Computed values

compound & symmetry & case & functional & remark & result \\
\hline
Ti4WRu3 & No. 139 & - & LDA+SOC & doubtful: it includes the strain energy of another functional's geometry & enthalpy of formation -0.51 eV per atom \\
SrMgZnGa2 & No. 119 & - & GGA-PBEsol & - & DOS within ~0.2 eV of E_F 0.397 states/eV per atom; Hill-averaged shear modulus G_H 34.61 GPa; Young's modulus (Voigt–Reuss–Hill average) 84.63 GPa; C11 94.05 GPa; C12 20.87 GPa; C13 34.52 GPa \\
K3LuBi2O8 & P-3m1 & - & GGA-PBEsol & - & V/N 17.7 A^3/atom \\
Cs3Li2I5 & Imm2 & - & GGA-PBEsol & without LO-TO splitting & highest optical phonon frequency at Γ 317 cm-1 \\
ordered MgSe0.2S0.4Te0.4 & No. 44 & - & revTPSS & doubtful: it includes the strain energy of another functional's geometry & ΔE_mix vs. Imm2 Mg5Se3Te2 and Imm2 Mg5S3Te2 1.202 meV per atom \\
A15 niobium-tin & - & ε_[001] = -1.6%, uniaxial & r2SCAN-L & - & DOS within ~0.2 eV of E_F 1.311 states/eV per atom \\
germanium diselenide & No. 140 & - & rMS-RPBEl & - & V/N 22.5 A^3/atom \\
Ag2CdSiSe3Te & No. 8 & - & r²SCAN & - & electron effective mass 0.11 m_0 \\
Ti3S2Te4 & P3m1 & - & r2SCAN+rVV10 & doubtful: the average over energy may be far from the value at the Fermi level itself, and can even change the other way & DOS within ~0.2 eV of E_F 0.405 states/eV per atom \\
CdHgZnSe3 & No. 9 & - & vdW-DF-C09 & doubtful: it includes the strain energy of another functional's geometry & enthalpy of formation -0.43 eV per atom \\
SrMgC2O6 & No. 148 & -1% (0001) biaxial strain & GGA-PBEsol & - & total energy per atom referenced to zero strain 1.327 meV per atom; ⟨σ_∥⟩ (tension positive) -1.861 GPa \\
MgScCu4 & No. 216 & - & r²SCAN & - & a-axis length 7.002 angstrom; density 6.259 g/cc; nearest-neighbor distance averaged over all atoms 2.611 angstrom; average distance from Cu to its 6 nearest neighbors 2.476 angstrom \\
vanadium diphosphide & No. 12 & - & PBEsol+DMFT & - & maximum dynamically screened moment of a d shell in the paramagnetic state 0.059 Bohr magnetons; largest instantaneous d-shell magnetic moment 1.789 Bohr magnetons; quasiparticle mass renormalization 1.154 \\
titanium disilicide & No. 181 & - & r²SCAN & - & minimum optical phonon frequency ω_min at the Γ point (imaginary modes negative) 147.9 cm-1 \\
BaLaZn2Si2 & No. 164 & - & vdW-DF & - & V/N 26.1 A^3/atom \\
Sc2Mg & No. 63 & - & vdW-DF-cx & - & V/N 23.2 A^3/atom \\